r2SCAN+rVV10 gives a short-circuited metal-ferroelectric-metal capacitor of P4mm PbTiO3(001) with SrO-terminated SrRuO3(001) as the metal (17 cation planes thick, ending in TiO2, cubic perovskite SrRuO3 strained to fit the film, abrupt single-domain model, with Hf in place of all the outermost cations at its top interface, polarized toward the top interface, at the interface that the polarization points toward) (remark: not checked against measurements) a density of atomic contacts across the interface between film-side Hf and electrode-side O of 6.6 per nm², a d_min(Hf_film–O_electrode) of 1.99 Å, an average Hf(film)–O(electrode) contact distance of 1.99 Å, a density of atomic contacts across the interface between film-side Hf and electrode-side Sr of 26.6 per nm², a d_min(Hf_film–Sr_electrode) of 3.64 Å and an average Hf(film)–Sr(electrode) contact distance of 3.64 Å.
r2SCAN+rVV10 predicts that a shorted capacitor of polar (Pca21) Hf0.5Zr0.5O2 (001) between O-ended IrO2(100) electrodes (8 cation planes thick, ordered alloy, rutile IrO2 strained to fit the film, abrupt single-domain model, polarization counted from cubic fluorite, at the interface that the polarization points away from) (remark: not checked against measurements; the film became distorted at an interface; the film reconstructed here) has a density of atomic contacts across the interface between film-side Hf and electrode-side O of 6.3 per nm², a d_min(Hf_film–O_electrode) of 2.14 Å, an average Hf(film)–O(electrode) contact distance of 2.40 Å, a density of atomic contacts across the interface between film-side Zr and electrode-side Ir of 7.6 per nm², a d_min(Zr_film–Ir_electrode) of 2.87 Å and an average Zr(film)–Ir(electrode) contact distance of 3.38 Å.
r2SCAN+rVV10 predicts that a short-circuited metal-ferroelectric-metal capacitor of P4mm BaTiO3(001) with SrO-terminated SrRuO3(001) as the metal (17 cation planes thick, ending in TiO2, cubic perovskite SrRuO3 strained to fit the film, abrupt single-domain model, with Hf in place of all the outermost cations at its top interface, polarized away from the top interface, at the interface that the polarization points away from) (remark: not checked against measurements) has a density of atomic contacts across the interface between film-side Hf and electrode-side O of 6.4 per nm², a d_min(Hf_film–O_electrode) of 2.15 Å, an average Hf(film)–O(electrode) contact distance of 2.15 Å, a density of atomic contacts across the interface between film-side O and electrode-side Sr of 25.4 per nm², a d_min(O_film–Sr_electrode) of 2.75 Å and an average O(film)–Sr(electrode) contact distance of 2.75 Å.